Q: What does r²SCAN on HSE06 geometries give for a Zn_Si center in 3C-SiC in F-43m (3C polytype, charge -1, spin 1/2, about C3v symmetry, nucleus: C with 4 Si at 1.87 to 1.90 Å, 6.35 Å from the atom with the most spin, mean of 3 alike) (remark: in a test radical the isotropic part was over 25% off the all-electron value)?
A: The isotropic ¹³C hyperfine coupling constant is 4.87 MHz and the dipolar part of the ¹³C hyperfine interaction, (A∥ − A_iso)/2 is 1.46 MHz.

Task: estimate the PBEsol on HSE06 geometries result for an Y_C center in cubic diamond (C) (charge +2, spin 3/2, about C3v symmetry, nucleus: C with 4 C at 1.51 to 1.57 Å and 1 Y at 2.39 Å, 1.51 Å from the atom with the most spin, mean of 3 alike) (remark: the ground state is unsure).
Answer: isotropic ¹³C hyperfine coupling constant -3.12 MHz, dipolar part of the ¹³C hyperfine interaction, (A∥ − A_iso)/2 0.80 MHz and atomic spin population (Voronoi partitioning) 0.016 electrons